Calculated properties

one-shot HSE06 on r²SCAN+rVV10 orbitals and geometries predicts that the 8-cation-layer unsupported (100) slab of anatase TiO$_2$ (space group I41/amd) (2×1 supercell, 4 × (NH substituted for O) per 72 Å² cell on each surface) (remark: not checked against measurements; sensitive to the arrangement of H) has a shift in bulk-based ionization potential from the bare-slab value (averaged over both surfaces) of -0.76 eV.
r2SCAN predicts that B trapped at a vacancy of Al in NiAl [Pm-3m] (B next to 8 Ni and 6 Al) has a closest B-Ni contact of 2.28 Å, a closest B-Al contact of 2.91 Å and a distance from B to the nearest ideal Al lattice site (vacant) of 0.00 Å.
TASK on r²SCAN geometries gives In2O3 (Ia-3) with H on 4.17% of the O sites (1.9×10²¹ cm⁻³) (periodic array of neutral dopants, at the undoped r2SCAN lattice, no spin-orbit coupling) (remark: not checked against measurements; the Fermi level is uncertain) an ε$_F$ − ε$_c$ of 1.188 eV.
HSE06 on r²SCAN geometries gives an O atom (bonded to 3 In and 1 Zn; 3.40 Å from the defect) at an O vacancy (charge 0; the missing O was bonded to 3 In and 1 Ga; nearest metals In at 1.7 Å, Ga at 1.8 Å, In at 2.4 Å, In at 2.6 Å and Zn at 3.3 Å) in low-density a-InGaZnO$_4$ (ρ = 5.53 g/cm³) (remark: such values missed their lab check; a learned potential made the glass) a ¹⁷O quadrupole coupling constant (C_Q) of -1.54 MHz.
r²SCAN-D4//ωB97X-D3(BJ) predicts that gaseous LaBr2 (name: lanthanum dibromide) (remark: not checked against measurements) has an adiabatic ionization energy (AIE) of 5.94 eV, a vertical electron affinity of 1.19 eV, an adiabatic electron affinity (AEA) of 1.31 eV and an anion vertical detachment energy of 1.37 eV.
transition-state theory on r²SCAN+rVV10 (no better than guessing on published processes) gives the initial uptake of (2,4-dimethylpentadienyl)(ethylcyclopentadienyl)ruthenium with no inhibitor on bare Ru(0001) versus amorphous TiO2 with 4.1 OH per nm² (precursor at 10 Pa) (remark: this method missed its lab check on sticking probabilities; first steps on ideal surfaces, not a film's selectivity; one patch of a glass that a learned potential made; the limits are for a further step that takes 1 s or no time; this approach missed its lab check on selectivity; uptake on Ru(0001) may be too high; uptake on TiO2 may be too low) a minimum log10 ratio of the uptake rate on Ru(0001) to that on TiO$_2$ at 150 °C of 0.0 and an upper limit of log10(R_Ru(0001)/R_TiO$_2$) for uptake at 150 °C of 5.3.
r²SCAN + Landauer transport predicts that the CsCl-type RuAl(110) / about 10 Å of melt-quenched Ti3SiN4 / CsCl-type RuAl(110) junction (lowest-energy of 3 small samples, layers listed bottom to top, close-packed rows parallel) (remark: this method missed its lab check on sharp joins of pure metals; a learned potential made the glass) has a specific resistance of 8.83 fΩ m², a 1 − T̄ (T̄ = mean electron transmission probability) of 92.3 % and a Landauer conductance divided by cross-sectional area of 0.1046 ×10¹⁵ S/m².
r²SCAN+rVV10//rev-vdW-DF2 predicts that cyclo[CH$_2$CH$_2$CH$_2$CH$_2$CH$_2$CH$_2$CHCH]/PtSi(011), Si-terminated (axes b < a < c) (remark: the same calculation in rev-vdW-DF2 missed its lab check on binding energies) has a harmonic Gibbs free energy of adsorption at 10 Pa and 200 °C of -0.78 eV, a harmonic Gibbs free energy of adsorption at 10 Pa and 300 °C of -0.49 eV and a harmonic Gibbs free energy of adsorption at 10 Pa and 400 °C of -0.20 eV.
a collision-limit estimate on PBE0-D3(BJ) gives the gas-phase reaction SbMe3 → SbMe2 + Me (remark: not checked against measurements) a maximum possible log10 k∞ at 200 °C, k∞ in s⁻¹ of -8.5, a maximum possible log10 k∞ at 300 °C, k∞ in s⁻¹ of -3.8 and a maximum possible log10 k∞ at 400 °C, k∞ in s⁻¹ of -0.6.
CCSD(T)//ωB97X-D3(BJ) predicts that dissociative electron attachment to gas-phase OsO$_3$F yielding F⁻ and OsO$_3$ (remark: not checked against measurements; some of this molecule's thresholds have a large triples correction) has a thermochemical threshold at 0 K of -0.81 eV.
PBE0-D3(BJ) on r²SCAN+rVV10 geometries gives the reaction Al-O + NH3 → Al-NH2 + H-O of one molecule with one Al-O bond in HfAl$_2$O$_5$ (amorphous) (minimum over the sampled bonds of this type) (remark: the same calculation in r2SCAN+rVV10 missed its lab check on reaction energies; a learned potential made the glass; the search is unsure in glasses with a metal; includes a lasting rearrangement of the glass) a net reaction energy E$_{rxn}$ (reference: molecule in vacuum and empty glass matrix, negative values favorable) of -0.17 eV.
r²SCAN+rVV10 predicts that Si(100)-(2×1):H (one H on each dimer atom) with 6.8 H per nm² replaced by F (cell area 1.18 nm²) (remark: this method missed its lab check on level shifts) has a valence band maximum of the slab's upper half relative to vacuum of -6.71 eV and a lowest empty level of the top half of the slab, measured from vacuum of -5.48 eV.
PBEsol (partly with r²SCAN force constants) + T-matrix and Boltzmann transport predicts that a niobium atom occupying a silicon lattice site in 4H-silicon carbide [P6$_3$mc] (polytype 4H, cubic (k) Si site, charge state +1, N$_{def}$ = 1E20 cm^-3, direction-averaged, carrier scattering of phonons omitted) (remark: the same calculation in r2SCAN missed its lab check on dopants that give free carriers; the defect's scattering is probably a little low; from a small supercell, whose images affect the defect strongly) has a lattice contribution to thermal conductivity at room temperature including boundary scattering with L$_b$ = 20 nm of 24.5 W/m·K, a lattice contribution to thermal conductivity at room temperature including boundary scattering with L$_b$ = 100 nm of 50.1 W/m·K and a lattice contribution to thermal conductivity at room temperature including boundary scattering with L$_b$ = 1000 nm of 81.3 W/m·K.
ωB97M-V//ωB97X-D3(BJ) predicts that gaseous RhO⁺ (triplet, cation of: rhodium monoxide) (remark: the singlet is spin-contaminated, so the true gap is probably about twice this) has a ΔE(triplet → singlet) excluding zero-point energy of 0.38 eV.
PBEsol ΔSCF on r²SCAN+rVV10 geometries predicts that a Si atom (in SiH; bonded to H, and to 2 Ru of the surface; one of 2 alike) of reacted Si2H6 (split into 2 × SiH (on Ru) and 4 × H (on Ru)) on clean (110)-oriented RuAl surface (at a coverage of 1.00/nm²) (remark: its lab check passed, but had no case like this; other products may be lower) has an E$_B$(Si 2p3/2) (E$_F$ = 0, calibrated to one experimental line) of 99.30 eV.
r2SCAN gives w-AlN:B with B at 8.33% of cation sites ((0001) film, biaxial strain ε = -2%, one Al$_{44}$B$_4$N$_{48}$ quasirandom cell, no domain walls) (remark: the same calculation in r2SCAN+rVV10 missed its lab check) a substrate-clamped piezoelectric constant d$_{33}$,f in the out-of-plane direction of 1.96 pm/V.
r²SCAN+rVV10 gives a top Si atom (originally bonded to 3 O and 1 F) carrying 1 CH3 (the surface has 1 F fewer) on amorphous SiO2 with 4.1 F per nm² (1.45 nm² cell) (remark: one patch of a glass that a learned potential made) a net Bader charge on the Si atom of 3.26 e, a total ligand charge from Bader analysis of -0.70 e, an outward atomic displacement of Si of 0.05 Å, a d$_{min}$(Si–surface) of 1.63 Å and a number of bonds still linking the Si atom to the surface of 3.
r2SCAN gives an O atom (bonded to 3 In and 1 Zn at 1.96 to 2.20 Å) in amorphous oxide with a metal composition of In:Ga:Zn = 5:1:3 (defect-free, melt-quenched sample 1) (remark: such values missed their lab check; a learned potential made the glass) a ¹⁷O quadrupole coupling constant (C_Q) of 1.28 MHz and a η$_Q$ of 0.60.
r2SCAN gives hydrogen at an interstitial site in molybdenite (molybdenum disulphide) [P6$_3$/mmc] (2H polytype, at the measured lattice, charge 0, Cs symmetry, local vibrational mode: the 3rd highest of 3, a bend or wag of H across its bond to S) a mode frequency (harmonic) of 530 1/cm.
r²SCAN + Boltzmann transport with a constant mean free path predicts that Ti2SnC MAX phase [P63/mmc] (r2SCAN structure) (remark: not checked against measurements) has a transverse orbital magnetoresistance Δρ/ρ at Bλ = 100 T nm (averaged over three axes) of 0.54 %, a transverse orbital magnetoresistance Δρ/ρ at Bλ = 1000 T nm (averaged over three axes) of 22 %, an orbital Δρ/ρ (B ∥ I, three-axis average, Bℓ = 100 T nm) of 0.25 % and an orbital Δρ/ρ (B ∥ I, three-axis average, Bℓ = 1000 T nm) of 6.5 %.
RPBE//r²SCAN+rVV10 gives the etch step *Hf + *NH2 + HCl(g) → *Hf-Cl + NH3(g) (HCl turning NH2 into NH3) on aminated monoclinic HfO$_2$ (001), bearing 3.8 bridging NH$_2$ per nm² and 3.8 bridging OH per nm² (cell area 1.06 nm²) (remark: not checked against measurements; a better way to the gas may need less; the surface is metastable, as it has a lower form) a product desorption energy of 0.28 eV.
ωB97M-V//ωB97X-D3(BJ) gives dissociative electron attachment to gas-phase IrF(CO) yielding F⁻ and Ir(CO) (remark: not checked against measurements) a thermochemical threshold at 0 K of 0.91 eV.
r2SCAN gives wurtzite AlN with Ga on 16.7% of the cation sites (stress-free, one quasi-random Al40Ga8N48 cell) (remark: the same calculation in r2SCAN+rVV10 missed its lab check) a k_t² of 4.9 %.
HSE06 on r²SCAN geometries gives interstitially incorporated Li in amorphous Na$_2$Si$_2$O$_5$ (net charge +1, Fermi energy at midgap, cell average over ground-state sites) (remark: not checked against measurements; a learned potential made the glass) an E$_{sol}$ vs. isolated Li atom of -4.03 eV.
r²SCAN ΔSCF on r²SCAN+rVV10 geometries predicts that a surface N atom (bonded to 2 H and Si, and to Si of the adsorbate; donating an H bond to N; 0.1 Å above the adsorbate-free surface's top heavy atom) beside intact adsorbed Si2Cl6 on amorphous Si3N4 with 4.3 NH2 and 4.3 NH per nm² (coverage 0.86 per nm²) (remark: its lab check passed, but had no case like this; one small patch, and a learned potential made the glass; the surface is metastable, as it has a lower form) has a N 1s binding energy (referenced to the vacuum level of the adsorbate-free surface, calibrated to one measured line) of 404.13 eV, a N 1s chemical shift referenced to the substrate's own N 1s line of 3.11 eV, an initial-state contribution to the substrate-referenced nitrogen 1s binding-energy shift of 2.63 eV and a screening component of the substrate-referenced nitrogen 1s binding-energy shift of 0.48 eV.
optB88-vdW//rev-vdW-DF2 predicts that the reaction O3* → O2* + O* on Rh(211) (remark: not checked against measurements) has a ΔE$_{rxn}$ (species adsorbed separately) of -2.83 eV.
ωB97X-D3(BJ) gives gaseous InMeCl (name: chloro(methyl)indium) a Hirshfeld atomic charge of In of 0.44 e, a net Hirshfeld charge on the Me ligand of -0.11 e, a Hirshfeld atomic charge of Cl of -0.33 e, an unpaired spin population on indium from Hirshfeld analysis of 0.65, a sum of Hirshfeld atomic spin populations over the methyl ligand of 0.27 and an unpaired spin population on chlorine from Hirshfeld analysis of 0.09.
CCSD(T)//PBE0-D3(BJ) predicts that the gas-phase reaction AlMe2(OiPr) → AlMe2(OH) + propene (remark: not checked against measurements) has a 298 K reaction enthalpy of 53.7 kJ mol⁻¹.
optB88-vdW//rev-vdW-DF2 gives the reaction MoCp(CO)(NO)* → MoCp(CO)* + NO* on Mo(111) (remark: this method puts whole depositions too far uphill) a ΔE$_{rxn}$ (species adsorbed separately) of 0.06 eV.
DD-PBE0 on HSE06 geometries predicts that a vanadium atom occupying a zinc lattice site in wurtzite zinc oxide [P6$_3$mc] (charge +2, spin 1/2, about Cs symmetry, nucleus: V with 4 O at 1.80 to 1.82 Å, part of the defect and with the most spin) has a net unpaired spin inside the atomic Voronoi polyhedron of 0.940 electrons.
r²SCAN+rVV10 on rescaled rev-vdW-DF2 geometries predicts that I in place of one Si atom in the top plane of the Si-terminated CoSi2(111) surface (I relaxes off the site) (remark: the same calculation in rev-vdW-DF2 missed its lab check on pure metals; the thin clean slab is slightly more stable with its upper planes slid) has a reaction energy for substituting I for Si, consuming HI(g) and yielding ½ H$_2$(g) and Si(s) of -0.78 eV and an E$_{seg}$ (vs. equivalent site 6.1 Å deep, negative when this site is preferred) of -4.59 eV.
r²SCAN with semicore states gives an O atom (bonded to 4 In at 2.12 to 2.27 Å) in a-In-Zn-O (cation ratio In:Zn = 5:1) (defect-free, melt-quenched sample 2) (remark: such values missed their lab check; a learned potential made the glass) a ¹⁷O quadrupole coupling constant (C_Q) of -2.15 MHz.